According to r²SCAN + T-matrix and Boltzmann transport, Co replacing Si (CoSi) in 4H-SiC (P6_3mc, #186) (4H phase, 1×10²⁰ defects/cm³ on Si h sites, -2 charge state, spin moment 3 μ_B each, excluding scattering by free carriers, isotropic average) (remark: this method missed its lab check on dopants that give free carriers; the defect's scattering is probably a little low; leaves out scattering by the defect's spin or reorientation) has a κ_ph at 300 K for a 20 nm phonon-boundary scattering length of 24.7 W m⁻¹ K⁻¹, a κ_ph at 300 K for a 100 nm phonon-boundary scattering length of 52.3 W m⁻¹ K⁻¹ and a κ_ph at 300 K for a 1000 nm phonon-boundary scattering length of 97.8 W m⁻¹ K⁻¹.